Computed values

## titanium vanadium oxide TiVO<sub>3</sub> (P1, #1), Ti-site Hf (Hf<sub>Ti</sub>) (site 3 of 4), 1 in every 8 substituted
r2SCAN results
remark: not the ground state
lattice constant a: 5.088 Å
lattice constant b: 5.496 Å
lattice constant c: 7.498 Å
mean distance from the doped site to its 6 nearest neighbours: 2.079 Å
change in volume per atom: 1.630 %

## Ag-Cu compound AgCu<sub>6</sub> (Immm, #71), (010) surface plane, 7.0 Å thick layer
r2SCAN results
mean distance to the nearest neighbour: 2.486 Å
distance between the film's outermost nuclei: 5.481 Å
shortest distance between two atoms: 2.449 Å